mTASK predicts that AlHfPd5 [No. 123] has a density of states within about 0.4 eV of the Fermi energy of 0.165 states/eV per atom. vdW-DF predicts that a substitutional oxygen impurity at the nitrogen site (O_N) (next to 2 Hf, 2 Ti and 2 Zr) in HfN2TiZr2 [No. 38] (1 of 8 replaced) has a density of states within about 0.4 eV of the Fermi energy of 0.529 states/eV per atom. DFT-r2SCAN gives a substitutional zinc impurity at the tin site (Zn_Sn) (site 4 of 4) in Au2InSn3 [No. 187] (1 of 18 replaced) (remark: doubtful) a density of states within about 0.4 eV of the Fermi energy of 0.440 states/eV per atom. DFT-PBEsol gives Si3Y5 [No. 69] a density of states within about 0.4 eV of the Fermi energy of 1.094 states/eV per atom. DFT-PBEsol gives a substitutional iodine impurity at the tellurium site (I_Te) in La2PTe [No. 166] (1 of 7 replaced) a density of states within about 0.4 eV of the Fermi energy of 0.427 states/eV per atom. MS0 predicts that neutral hydrogen at an interstitial site (H_i) in Ba2GaTe4 [No. 11] (28-atom supercell) (remark: doubtful) has a density of states within about 0.4 eV of the Fermi energy of 0.112 states/eV per atom. DFT-r2SCAN gives NiTi2Zn5 [No. 139] a density of states within about 0.4 eV of the Fermi energy of 0.627 states/eV per atom. N12 predicts that silver indium selenide [No. 166] has a density of states within about 0.4 eV of the Fermi energy of 0.357 states/eV per atom.